C3OSTi6 [C2] by optB86b-vdW+U (remark: doubtful: it includes the strain energy of another functional's geometry) => energy of mixing ΔE_mix (reference states: Ti6C3O2 and Ti6C3S2, both in space group C2/m) 54.31 meV per atom